Computed values

CH4 [I-43m], pressure: 1.5 GPa / vdW-DF3-opt2 (remark: doubtful: the pseudopotential, basis or grid may have caused an error) / lowest optical phonon at the zone centre (negative if imaginary) 231.7 cm⁻¹